* hydroxylated monoclinic HfO₂(1̄11), with 2.3 terminal OH and 2.3 bridging OH per nm², reaction O-H* + SiH2Me2 → O-SiHMe2* + H2 (first ligand exchange), computational cell spanning 1.31 nm^2: HSE06-D3(BJ)//r2SCAN+rVV10 calculated thin-slab band gap with surface states for the starting surface 5.93 eV, vacuum-referenced highest occupied level of the unreacted slab -7.75 eV, energy of the slab's lowest unoccupied state relative to the vacuum level before reaction -1.82 eV
* Si₂Zr (No. 63), magnesium diffusion via vacancies, Si-site substitution with a V_Si partner, c < a < b setting: RPBE on r2SCAN geometries (remark: the same calculation in r2SCAN missed its lab check) activation energy of diffusion at a fixed vacancy concentration 1.16 eV
* amorphous Al₂O₃ surface with OH at an areal density of 7.2 nm⁻², C atom (bonded to H and 2 C) of intact adsorbed 2,2,6,6-tetramethyl-3,5-heptanedione (enol), adsorbate coverage of 0.45 per nm²: r2SCAN ΔSCF on r2SCAN+rVV10 geometries (remark: not checked against measurements; one small patch, and a learned potential made the glass; the surface is metastable, as it has a lower form) core-level C 1s binding-energy shift (relative to C bonded to H and 2 C in gaseous Hthd) 0.33 eV, initial-state part of the C 1s shift (relative to C bonded to H and 2 C in gaseous Hthd) 1.03 eV, final-state (screening) part of the C 1s shift (relative to C bonded to H and 2 C in gaseous Hthd) -0.70 eV
* Ti_3 adsorbed on 4H-SiC(0001) precovered with 1 ML of H (one atop each topmost Si), most stable structure found, including reactions with the surface: r2SCAN+rVV10 (remark: this method missed its lab check; it reacts with the surface, and a lower structure may well be missing) cluster binding energy per atom vs. separated adatoms on the surface (positive = bound) 1.62 eV
* intragranular diffusion of Al in bulk Ru: RPBE (remark: the same calculation in r2SCAN missed its lab check) excess energy of Al on a substitutional site over the most favorable Al configuration there 0.00 eV, energy of the Al–vacancy complex on Ru sites above the most stable Al configuration there 2.46 eV
* amorphous ternary oxide containing gallium and zinc in a mole ratio of 5 to 1, Ga atom (bonded to 5 O at 1.86 to 2.13 Å), melt-quench model no. 6, without defects: LAK on r2SCAN geometries (remark: such values missed their lab check; a learned potential made the glass) ⁷¹Ga C_Q -20.0 MHz
* ordered In₀.₇₅Al₀.₂₅As (No. 215), bismuth at the aluminum position, ordered alloy: r2SCAN+rVV10 number of unpaired electrons per defect of charge +2 0.0, number of unpaired electrons per defect of charge +1 1, number of unpaired electrons per defect of charge 0 0.0, Bi local moment for q = +1 (PAW sphere) -0.01 Bohr magnetons
* wurtzite GaN co-doped with Li (8.33% of cation sites) and Zr (16.7% of cation sites), cell and ions relaxed to zero stress, one Ga₃₆Zr₈Li₄N₄₈ SQS cell, single ferroelectric domain: DFT-r2SCAN (remark: the same calculation in r2SCAN+rVV10 missed its lab check) piezoelectric modulus d33 9.4 pm/V, piezoelectric modulus d31 -3.4 pm/V, piezoelectric modulus d15 -3.7 pm/V, d33,f with in-plane substrate clamping, along c 6.60 pm/V
* amorphous Ga-Zn oxide (Ga:Zn = 2:1), 10 O atoms (those within 4 Å of the defect) at an O vacancy (charge +2; the missing O was bonded to 2 Ga and 1 Zn; nearest metals Zn at 2.2 Å, Ga at 2.7 Å, Ga at 3.3 Å, Ga at 3.5 Å and Zn at 3.5 Å): DFT-r2SCAN (remark: not checked against measurements; a learned potential made the glass; without the cell's charged background, about 0.2 eV higher per unit of positive charge) mean initial-state O 1s core-level shift (CLS) in binding energy vs. the same atoms without the defect 0.21 eV
* bare Pt(111) surface, O atom (bonded to H and C, and to Pt of the surface) of intact adsorbed MeOH, adsorbate coverage of 0.94 per nm²: r2SCAN on r2SCAN+rVV10 geometries ground-state Bader charge of O -1.13 e, Bader charge on O in the core-hole state, including the charge of the hole -0.79 e, gain in QTAIM electron population of the adsorbate due to the core hole (exaggerates the charge transfer) 0.37
* zincblende GaP (No. 216), Tiᵢ diffusion, path: the lowest for long-range travel, charge +1: DFT-PBEsol (remark: not checked against measurements) diffusion energy barrier 1.75 eV, ΔVm (> 0 if the migration barrier rises under compression) 11.3 Å³, strain derivative of the migration barrier for biaxial strain in the (001) plane (tensile positive), minimum over orientations -70 meV/%, highest slope of migration energy vs. tensile biaxial strain in the (001) plane among hop orientations -58 meV/%, minimum strain derivative of the migration barrier over orientations, uniaxial stress along [110] (tensile strain positive) -57 meV/%, largest (most positive) strain coefficient of the migration energy among orientations, under uniaxial tension along [110] 0 meV/%
* In-Ga-Zn oxide (amorphous, 1:4:1 metal atomic ratio), O atom (bonded to 3 Ga at 1.86 to 1.95 Å), melt-quench model no. 4, without defects: LAK on r2SCAN geometries (remark: such values missed their lab check; a learned potential made the glass) ¹⁷O QCC (C_Q) 4.01 MHz
* Si₃N₄ (amorphous, with F and NH, rearranged), one impact of a neutral 50 eV Ar atom, incident at 75° from the normal, on a line that passes 0.80 Å from H 0.7 Å above the top and 1.53 Å from N at the top, slab at 0 K: r2SCAN molecular dynamics (remark: not checked against measurements; one trajectory, not a mean; a learned potential made the glass) reflected Ar kinetic energy 27.97 eV, Ar energy retention on reflection 55.9 %, θf (scattered Ar, from normal) 64 °, total scattering angle of reflected Ar with respect to the incident beam direction 45 °
* diffusion of the interstitial N along the coincidence interface of tetragonal WSi2(110) with Ta-terminated WC-type TaN(0001), surface cell ratio 4:9, misorientation 0.2°, ε1 = 3.1% and ε2 = 2.3% in TaN: DFT-PBEsol (remark: the same calculation in r2SCAN missed its lab check; an idealized interface) migration energy along [1̄11] 2.27 eV, in-plane diffusion barrier normal to [1̄11] 2.44 eV, minimum migration barrier over directions, relative to the bulk value 1.41 eV, migration barrier in the easiest direction minus the bulk's, plus the segregation energy -2.73 eV
* Si (No. 227), Pd substituting for Si at an undissociated 60° dislocation, Burgers vector 1/2⟨110⟩, line along ⟨110⟩, glide plane (111), core structure: glide set, with a 5/7 ring and its core atoms paired along the line, one defect per 15.4 Å of line: DFT-r2SCAN (remark: this method missed its lab check; the clean dislocation would itself be charged) segregation energy to the dislocation for charge state 0, sign chosen so that positive means attraction 1.93 eV
* pristine Cu₂O(111), surface Cu atom (bonded to O, and to F of the adsorbate; 1.1 Å below the adsorbate-free surface's top heavy atom; one of 4 alike) beside reacted NF3 (split into NO (with O from the slab, with no bond to the surface) and 3 × F (on Cu)), adsorbate coverage of 0.81 per nm²: r2SCAN ΔSCF on r2SCAN+rVV10 geometries (remark: its lab check passed, but had no case like this; another termination may be more stable; the surface is metastable, as it has a lower form; includes a rearrangement of the slab; other products may be lower; less sure for a transition metal in a compound) Cu 2p3/2 initial-state shift vs. the substrate line -0.19 eV